First-principles data

formula	case	method	remark	sum of the two in-plane components of the infrared intensity per cell [km/mol]
H/Si(100)-(2×1) at 1 ML coverage (one H on each dimerized Si)	band of the scissor of CH2 bonded to two C (mixed with the antisymmetric deformation of CH3 bonded to O; one mode per cell) at the reacting site after the step Si-H* + Si(nPr)(OMe)3 → Si-Si(nPr)(OMe)2* + MeOH, cell area 1.2 nm²	PBEsol	not checked against measurements; the product may have lower forms; rough, from few k-points	16